{"formula": "low-density amorphous InGaZnO4 (5.24 g/cm³)", "case": "Zn atom (bonded to 4 O at 1.92 to 2.16 Å), melt-quench model no. 8, without defects", "xc": "LAK on r²SCAN geometries", "remark": "such values missed their lab check; a learned potential made the glass; the sign means little, as η is near 1", "quadrupole coupling C_Q of ⁶⁷Zn [MHz]": -19.9}
{"formula": "the first transition state in the aqueous cleavage of the Si-O bond of Si(CH3)(OH)2-OSiH3 (a cluster model of a low-k organosilicate) by HO2⁻ (keeping its O-O bond)", "case": "3 further explicit waters, etchant at 1 mol/L, associative path; at this point: Si-O forms", "xc": "B3LYP-D4/C-PCM", "Si-O distance (bond to the leaving group) [Å]": 1.692, "magnitude of the imaginary frequency [cm-1]": 107, "Si-O distance (forming bond) [Å]": 2.371, "angle between the forming bond and the bond to the leaving group [degrees]": 176}
{"formula": "Sc-doped tetragonal (P42/nmc) ZrO2 with Sc on 6.25% of cation sites and compensating vacancies on 1.56% of O sites", "case": "film constrained in plane to the (111) net of the polar phase, biaxially strained by -3%, own lowest-energy orientation, alloy modeled by one Zr30Sc2O63 SQS", "xc": "r²SCAN+rVV10", "remark": "the tetragonal cell is distorted, and is tetragonal only on average", "effective coordination number of Sc": 6.0, "mean bond length of Sc [Å]": 2.134, "effective coordination number of Zr": 6.4, "mean bond length of Zr [Å]": 2.137, "effective coordination number of O": 3.3, "mean bond length of O [Å]": 2.138}
{"formula": "cubic yttrium oxide", "case": "point defect Hf_Y, charge +1, on the Y site with 6 O at 2.25 to 2.33 Å, atom: Y with 6 O at 2.26 to 2.37 Å, 3.5 Å from the defect", "xc": "PBEsol ΔSCF on r²SCAN geometries", "remark": "such values missed their lab check, which had only other elements", "core-level Y 3d binding-energy shift (relative to the same site in the perfect crystal) [eV]": 0.35, "core-level Y 3d binding-energy shift (relative to the mean over Y's sites in the perfect crystal) [eV]": 0.43}
{"formula": "gas-phase reaction Zr(N(CH3)2)4 + Si(NH2)4 → Zr(NHSi(NH2)3)(N(CH3)2)3 + HN(CH3)2", "case": "second reactant: a molecular model of an amino group; surface modeled: silicon nitride", "xc": "r²SCAN-D4//ωB97X-D3(BJ)", "remark": "not checked against measurements; another of the model's groups binds in the highest saddle, which may lie too low", "activation enthalpy at 298 K (from separated reactants, singlet path) [kJ/mol]": -22.9}
{"formula": "SiI3OC(CH3)(CHC(CH3)(O))* on mixed Ni/Si-terminated NiSi(111)", "xc": "detailed balance with unit sticking on r²SCAN+rVV10//rev-vdW-DF2", "remark": "the same calculation in rev-vdW-DF2 missed its lab check on binding energies; a lower, chelated state may have been missed", "log10 of the desorption rate constant in s⁻¹ (200 °C)": -8.5, "log10 of the desorption rate constant in s⁻¹ (300 °C)": -3.6, "log10 of the desorption rate constant in s⁻¹ (400 °C)": -0.1}
{"formula": "gas-phase reaction Nb(N(CH3)2)5 → Nb(CH3NCH2)(N(CH3)2)3 + HN(CH3)2", "xc": "optB88-vdW//PBE0-D3(BJ)", "remark": "the same calculation in ωB97M-V missed its lab check on main-group barriers", "activation enthalpy at 298 K (one step) [kJ/mol]": 119.5}
{"formula": "In-Ga-Zn oxide (amorphous, 2:2:1 metal atomic ratio)", "case": "In atom (bonded to 5 O; 3.16 Å from the defect) at interstitial H (charge -1; as a hydroxyl; nearest metals Ga at 2.4 Å, In at 2.6 Å, In at 2.7 Å, In at 3.2 Å and In at 3.2 Å)", "xc": "LAK on r²SCAN geometries", "remark": "such values missed their lab check, which had only other elements; a learned potential made the glass; metals trap two of the electrons, and in HSE06 such forms are almost never as stable as charge +1; includes a lasting rearrangement of the glass; the sign means little, as η is near 1", "quadrupole coupling C_Q of ¹¹⁵In [MHz]": 98}
{"formula": "Si(001) surface covered with SiO2", "case": "Si dangling bond (backed by three Si, a model of the Pb1 centre) with added Cl near the interface, Si side of interface 2, d = 0.7 Å", "xc": "HSE", "remark": "one site in one model; shallow levels aren't counted; a lower structure may be missing", "stable charge across the gap of Si [e]": 0.00}
{"formula": "H(ads) on Mo(110) predosed with Si to 14.3 atoms per nm²", "case": "lateral cell area: 1.75 nm²", "xc": "optB88-vdW//rev-vdW-DF2", "remark": "the same calculation in rev-vdW-DF2 missed its lab check on clean surfaces; the surface itself rearranges; the clean surface's cell may differ in width", "change in adsorption energy from the clean surface (positive if weaker) [eV]": 0.22}
{"formula": "electron-attachment-induced cleavage of vapor-phase CHBrI2 into neutral CHBrI and the atomic iodine anion", "xc": "PBE0-D3(BJ)//ωB97X-D3(BJ)", "remark": "not checked against measurements", "thermochemical threshold energy at 0 K [eV]": -1.11}
{"formula": "BHCl2 adsorbate on Ru(0001)", "xc": "r²SCAN+rVV10//rev-vdW-DF2", "remark": "the same calculation in rev-vdW-DF2 missed its lab check", "adsorption energy (negative if bound) [eV]": -2.53, "formation energy (against HCl(g), BH3(g) and H2(g)) [eV]": -4.31}
{"formula": "gas-phase reaction S(OMe)2 → SH(OMe) + HCHO", "xc": "ωB97M(2)//PBE0-D3(BJ)", "remark": "not checked against measurements", "reaction enthalpy at 298 K [kJ/mol]": 40.1}
{"formula": "gaseous Ru(OH)ClF4", "xc": "ωB97X-D3(BJ)", "remark": "spin-contaminated", "dipole moment [D]": 3.08}
{"formula": "In-Ga-Zn oxide (amorphous, 5:1:3 metal atomic ratio)", "case": "O atom (bonded to 3 In at 2.06 to 2.13 Å), melt-quench model no. 2, without defects", "xc": "LAK on r²SCAN geometries", "remark": "such values missed their lab check; a learned potential made the glass", "quadrupole coupling C_Q of ¹⁷O [MHz]": 5.87}
{"formula": "Al(CH3)2Cl* → Al(CH3)2* + Cl* on the Al-terminated Al3Ti(110) surface", "xc": "harmonic transition-state theory on rev-vdW-DF2", "remark": "this method missed its lab check on barriers; only an estimate, as no saddle converged", "log10 of the backward rate constant in s⁻¹ (300 °C, per site at unit coverages)": 12.3, "log10 of the reaction probability per collision from the gas (300 °C)": 0.0}